Calculated properties

Q: What does r²SCAN give for cubic LaV<sub>2</sub>Al<sub>20</sub> [Fd-3m]?
A: The one-dimensional rms displacement of La atoms at 298 K is 0.070 Å, the one-dimensional rms displacement of V atoms at 298 K is 0.060 Å and the one-dimensional rms displacement of Al atoms at 298 K is 0.093 Å.